{"compound": "Ir₃Zn₂Ga", "space_group": "Cmmm, orthorhombic", "method": "DFT (r2SCAN)", "wavelength at the reflectance minimum [nm]": 650, "dip reflectivity R_dip [%]": 37}